We ran optB88-vdW on rev-vdW-DF2 geometries on an ordered monolayer of the phosphonic acid C18H39O3P (R-PO(OH)2 → RPO3H* + H*, R = octadecyl, H* on a surface anion) on bare monoclinic HfO2(001) (3.79 molecules per nm², 1 per cell) (remark: this kind of calculation missed its lab check; such changes were mostly too negative) and found that its ΔWF upon coating (vacuum-level offset, band bending not included) is -1.55 eV.